{"compound": "Si dangling bond (backed by three C) with Sb in place of the Si near the interface of nitrided SiO2 on the polar faces of 4H-SiC", "system": "depth 0.7 Å into 4H-SiC measured from interface 1, the (0001) Si face of 4H-SiC facing nitrided SiO2", "method": "DFT (r2SCAN)", "remark": "one site in one model; one charge is only metastable; the same calculation in HSE06 missed its lab check", "+1/0 CTL referenced to the 4H-SiC VBM [eV]": -0.30}
{"compound": "extra oxygen atom in an interstitial position near the Al2O3/SiC(0001) boundary (4H polytype)", "system": "0.4 Å into the amorphous Al2O3 from interface 2, the C face, (000-1), of 4H-SiC against Al2O3, bonded to 1 C + 2 Si at charge +2, bonded to 1 Al + 1 C at charge -2", "method": "TASK", "remark": "one site in one model; one charge is only metastable; its depth differs with its charge; the same calculation in HSE06 missed its lab check", "+2/0 CTL referenced to the 4H-SiC VBM [eV]": -0.12}